Calculated properties

quadruple perovskite SrCu₃Sn₄O₁₂ by r2SCAN meta-GGA -> one-dimensional rms displacement of Sr atoms at 298 K 0.070 Å, one-dimensional rms displacement of Cu atoms at 298 K 0.068 Å, one-dimensional rms displacement of Sn atoms at 298 K 0.053 Å, one-dimensional rms displacement of O atoms at 298 K 0.074 Å
monoclinic BiGaCr₂S₆ (#11) by r2SCAN meta-GGA -> one-dimensional rms displacement of Bi atoms at 298 K 0.115 Å, one-dimensional rms displacement of Ga atoms at 298 K 0.096 Å, one-dimensional rms displacement of Cr atoms at 298 K 0.081 Å, one-dimensional rms displacement of S atoms at 298 K 0.092 Å
cubic TaMnFeSn (#216) by r2SCAN meta-GGA -> one-dimensional rms displacement of Ta atoms at 298 K 0.061 Å, one-dimensional rms displacement of Mn atoms at 298 K 0.068 Å, one-dimensional rms displacement of Fe atoms at 298 K 0.071 Å, one-dimensional rms displacement of Sn atoms at 298 K 0.066 Å
polar LiOsO₃ by r2SCAN meta-GGA -> one-dimensional rms displacement of Li atoms at 298 K 0.116 Å, one-dimensional rms displacement of Os atoms at 298 K 0.047 Å, one-dimensional rms displacement of O atoms at 298 K 0.072 Å
NiTa2Te2O10 (P-1) by r²SCAN+U -> one-dimensional rms displacement of Ni atoms at 298 K 0.076 Å, one-dimensional rms displacement of Ta atoms at 298 K 0.064 Å, one-dimensional rms displacement of Te atoms at 298 K 0.072 Å, one-dimensional rms displacement of O atoms at 298 K 0.085 Å
KBiSe2 (R-3m) by r²SCAN+rVV10 -> one-dimensional rms displacement of K atoms at 298 K 0.134 Å, one-dimensional rms displacement of Bi atoms at 298 K 0.114 Å, one-dimensional rms displacement of Se atoms at 298 K 0.109 Å
α-LaB₃O₆ by r2SCAN meta-GGA -> one-dimensional rms displacement of La atoms at 298 K 0.068 Å, one-dimensional rms displacement of B atoms at 298 K 0.072 Å, one-dimensional rms displacement of O atoms at 298 K 0.090 Å
cubic Cs₂RbIrCl₆ (#225) by r²SCAN+rVV10 -> one-dimensional rms displacement of Cs atoms at 298 K 0.195 Å, one-dimensional rms displacement of Rb atoms at 298 K 0.133 Å, one-dimensional rms displacement of Ir atoms at 298 K 0.116 Å, one-dimensional rms displacement of Cl atoms at 298 K 0.250 Å
orthorhombic SmCrS₃ (#62) by r2SCAN meta-GGA -> one-dimensional rms displacement of Sm atoms at 298 K 0.079 Å, one-dimensional rms displacement of Cr atoms at 298 K 0.072 Å, one-dimensional rms displacement of S atoms at 298 K 0.076 Å
orthorhombic Sm₂SiO₄Se (#57) by r2SCAN meta-GGA -> one-dimensional rms displacement of Sm atoms at 298 K 0.075 Å, one-dimensional rms displacement of Si atoms at 298 K 0.061 Å, one-dimensional rms displacement of O atoms at 298 K 0.076 Å, one-dimensional rms displacement of Se atoms at 298 K 0.091 Å
sulvanite-type Cu₃TaTe₄ by r²SCAN+rVV10 -> one-dimensional rms displacement of Cu atoms at 298 K 0.116 Å, one-dimensional rms displacement of Ta atoms at 298 K 0.084 Å, one-dimensional rms displacement of Te atoms at 298 K 0.101 Å
cubic In₇RhGeO₈ (#216) by r2SCAN meta-GGA -> one-dimensional rms displacement of In atoms at 298 K 0.082 Å, one-dimensional rms displacement of Rh atoms at 298 K 0.060 Å, one-dimensional rms displacement of Ge atoms at 298 K 0.066 Å, one-dimensional rms displacement of O atoms at 298 K 0.083 Å
trigonal MgZnNiTi₃O₉ (#143) by r²SCAN+U -> one-dimensional rms displacement of Mg atoms at 298 K 0.072 Å, one-dimensional rms displacement of Zn atoms at 298 K 0.077 Å, one-dimensional rms displacement of Ni atoms at 298 K 0.065 Å, one-dimensional rms displacement of Ti atoms at 298 K 0.062 Å, one-dimensional rms displacement of O atoms at 298 K 0.071 Å
Li4Y3BiSe8 (R-3m) by r2SCAN meta-GGA -> one-dimensional rms displacement of Li atoms at 298 K 0.211 Å, one-dimensional rms displacement of Y atoms at 298 K 0.098 Å, one-dimensional rms displacement of Bi atoms at 298 K 0.103 Å, one-dimensional rms displacement of Se atoms at 298 K 0.099 Å
tetragonal CuGa₅S₈ (#111) by r2SCAN meta-GGA -> one-dimensional rms displacement of Cu atoms at 298 K 0.124 Å, one-dimensional rms displacement of Ga atoms at 298 K 0.093 Å, one-dimensional rms displacement of S atoms at 298 K 0.094 Å
SrRuVO6 (P3) by r2SCAN meta-GGA -> one-dimensional rms displacement of Sr atoms at 298 K 0.096 Å, one-dimensional rms displacement of Ru atoms at 298 K 0.076 Å, one-dimensional rms displacement of V atoms at 298 K 0.083 Å, one-dimensional rms displacement of O atoms at 298 K 0.097 Å
monoclinic PdSiSe₃ (#12) by r²SCAN+rVV10 -> one-dimensional rms displacement of Pd atoms at 298 K 0.112 Å, one-dimensional rms displacement of Si atoms at 298 K 0.115 Å, one-dimensional rms displacement of Se atoms at 298 K 0.119 Å
triclinic La₂(HPO₃)₃·2H₂O (#2) by r2SCAN meta-GGA -> one-dimensional rms displacement of La atoms at 298 K 0.092 Å, one-dimensional rms displacement of H atoms at 298 K 0.205 Å, one-dimensional rms displacement of P atoms at 298 K 0.096 Å, one-dimensional rms displacement of O atoms at 298 K 0.131 Å
tetragonal ordered MgTe₀.₇₅Se₀.₂₅ (#115) by r²SCAN+rVV10 -> one-dimensional rms displacement of Mg atoms at 298 K 0.136 Å, one-dimensional rms displacement of Te atoms at 298 K 0.127 Å, one-dimensional rms displacement of Se atoms at 298 K 0.120 Å
La2Cu2O5 (C2/m) by r2SCAN meta-GGA -> one-dimensional rms displacement of La atoms at 298 K 0.072 Å, one-dimensional rms displacement of Cu atoms at 298 K 0.074 Å, one-dimensional rms displacement of O atoms at 298 K 0.090 Å
monoclinic Mg₂Ta₂VO₈ (#15) by r²SCAN+U -> one-dimensional rms displacement of Mg atoms at 298 K 0.076 Å, one-dimensional rms displacement of Ta atoms at 298 K 0.060 Å, one-dimensional rms displacement of V atoms at 298 K 0.067 Å, one-dimensional rms displacement of O atoms at 298 K 0.077 Å
monoclinic Fe₆O₇F₅ (#5) by r²SCAN+U -> one-dimensional rms displacement of Fe atoms at 298 K 0.070 Å, one-dimensional rms displacement of O atoms at 298 K 0.081 Å, one-dimensional rms displacement of F atoms at 298 K 0.093 Å
tetragonal MgGa₂Te₄ (#111) by r²SCAN+rVV10 -> one-dimensional rms displacement of Mg atoms at 298 K 0.131 Å, one-dimensional rms displacement of Ga atoms at 298 K 0.124 Å, one-dimensional rms displacement of Te atoms at 298 K 0.122 Å
mullite-type YMn₂O₅ by r²SCAN+U -> one-dimensional rms displacement of Y atoms at 298 K 0.061 Å, one-dimensional rms displacement of Mn atoms at 298 K 0.056 Å, one-dimensional rms displacement of O atoms at 298 K 0.071 Å
ZnInGaO4 (R3m) by r2SCAN meta-GGA -> one-dimensional rms displacement of Zn atoms at 298 K 0.079 Å, one-dimensional rms displacement of In atoms at 298 K 0.069 Å, one-dimensional rms displacement of Ga atoms at 298 K 0.064 Å, one-dimensional rms displacement of O atoms at 298 K 0.075 Å
BaSbF5 (Pbcm) by r2SCAN meta-GGA -> one-dimensional rms displacement of Ba atoms at 298 K 0.101 Å, one-dimensional rms displacement of Sb atoms at 298 K 0.112 Å, one-dimensional rms displacement of F atoms at 298 K 0.156 Å
tetragonal AgBO₂ (#122) by r2SCAN meta-GGA -> one-dimensional rms displacement of Ag atoms at 298 K 0.086 Å, one-dimensional rms displacement of B atoms at 298 K 0.065 Å, one-dimensional rms displacement of O atoms at 298 K 0.074 Å
monoclinic MgP₄ (#14) by r2SCAN meta-GGA -> one-dimensional rms displacement of Mg atoms at 298 K 0.110 Å, one-dimensional rms displacement of P atoms at 298 K 0.084 Å
monoclinic BaZrSi₂O₇ (#14) by r2SCAN meta-GGA -> one-dimensional rms displacement of Ba atoms at 298 K 0.091 Å, one-dimensional rms displacement of Zr atoms at 298 K 0.064 Å, one-dimensional rms displacement of Si atoms at 298 K 0.067 Å, one-dimensional rms displacement of O atoms at 298 K 0.092 Å
monoclinic BiGaAl₂S₆ (#15) by r²SCAN+rVV10 -> one-dimensional rms displacement of Bi atoms at 298 K 0.146 Å, one-dimensional rms displacement of Ga atoms at 298 K 0.128 Å, one-dimensional rms displacement of Al atoms at 298 K 0.135 Å, one-dimensional rms displacement of S atoms at 298 K 0.141 Å
Cu2(OH)3Cl (Pnma) by r2SCAN meta-GGA -> one-dimensional rms displacement of Cu atoms at 298 K 0.097 Å, one-dimensional rms displacement of O atoms at 298 K 0.103 Å, one-dimensional rms displacement of H atoms at 298 K 0.160 Å, one-dimensional rms displacement of Cl atoms at 298 K 0.121 Å
tetragonal In₂SnTe (#122) by r²SCAN+rVV10 -> one-dimensional rms displacement of In atoms at 298 K 0.146 Å, one-dimensional rms displacement of Sn atoms at 298 K 0.139 Å, one-dimensional rms displacement of Te atoms at 298 K 0.128 Å